Simulation summary

## PuPd2Au4 (space group I4/mmm)
r²SCAN results
electronic density of states N(E_F) with SO coupling: 0.57 per eV per atom

## Sr3Pd4Bi2 (space group C2/m)
r2SCAN+rVV10 results
electronic density of states N(E_F) with SO coupling: 0.22 per eV per atom

## YZrIr (space group P-62m)
r²SCAN results
electronic density of states N(E_F) with SO coupling: 0.84 per eV per atom
E_coh with spin-orbit coupling: 6.11 eV/atom

## MnTaTe2 (space group Cmce)
r2SCAN+rVV10 results
electronic density of states N(E_F) with SO coupling: 0.30 per eV per atom

## Ta3NiB7 (space group Cmcm)
r²SCAN results
electronic density of states N(E_F) with SO coupling: 0.30 per eV per atom
E_coh with spin-orbit coupling: 6.95 eV/atom

## Mg5Au3In (space group P6_3/mcm)
r²SCAN results
electronic density of states N(E_F) with SO coupling: 0.24 per eV per atom

## Ca2ZrTaN4 (space group P2/m)
r²SCAN results
electronic density of states N(E_F) with SO coupling: 0.20 per eV per atom
E_coh with spin-orbit coupling: 6.16 eV/atom

## FrHgF5 (space group Imma)
r²SCAN results
electronic density of states N(E_F) with SO coupling: 0.31 per eV per atom

## Ba2Au4ZnSn3 (space group P-4m2)
r²SCAN results
electronic density of states N(E_F) with SO coupling: 0.41 per eV per atom

## Ta2FeB2 (space group Cmmm)
r²SCAN results
electronic density of states N(E_F) with SO coupling: 0.20 per eV per atom
E_coh with spin-orbit coupling: 7.08 eV/atom

## Eu4Os6O19 (space group I23)
r²SCAN results
electronic density of states N(E_F) with SO coupling: 0.73 per eV per atom

## V3WCr (space group C2/m)
r²SCAN results
electronic density of states N(E_F) with SO coupling: 1.04 per eV per atom
E_coh with spin-orbit coupling: 4.98 eV/atom

## BaPtSb2 (space group Cmcm)
r2SCAN+rVV10 results
electronic density of states N(E_F) with SO coupling: 0.33 per eV per atom

## Tl4Se2S (space group Cmcm)
r2SCAN+rVV10 results
electronic density of states N(E_F) with SO coupling: 0.04 per eV per atom

## Ti2IrPt (space group Cmmm)
r²SCAN results
electronic density of states N(E_F) with SO coupling: 0.73 per eV per atom
E_coh with spin-orbit coupling: 6.14 eV/atom

## Sb3Se4 (space group C2/m)
r2SCAN+rVV10 results
electronic density of states N(E_F) with SO coupling: 0.20 per eV per atom

## TiTa2V2B6 (space group Cmmm)
r²SCAN results
electronic density of states N(E_F) with SO coupling: 0.24 per eV per atom
E_coh with spin-orbit coupling: 6.93 eV/atom

## AgInCr4Te8 (space group F-43m)
r2SCAN+rVV10 results
electronic density of states N(E_F) with SO coupling: 0.04 per eV per atom

## Sc4Ir2Pt (space group R-3m)
r²SCAN results
electronic density of states N(E_F) with SO coupling: 0.55 per eV per atom
E_coh with spin-orbit coupling: 5.92 eV/atom

## FrCuCmS3 (space group Cmcm)
r2SCAN+rVV10 results
electronic density of states N(E_F) with SO coupling: 0.51 per eV per atom

## Au2AgSb (space group Pmmm)
r²SCAN results
electronic density of states N(E_F) with SO coupling: 0.37 per eV per atom

## AcMg6In2 (space group P4/mmm)
r²SCAN results
electronic density of states N(E_F) with SO coupling: 0.34 per eV per atom

## Sr3CaAu4 (space group Im-3m)
r²SCAN results
electronic density of states N(E_F) with SO coupling: 0.67 per eV per atom

## Hf6ZrNb (space group Amm2)
r²SCAN results
electronic density of states N(E_F) with SO coupling: 0.85 per eV per atom
E_coh with spin-orbit coupling: 5.93 eV/atom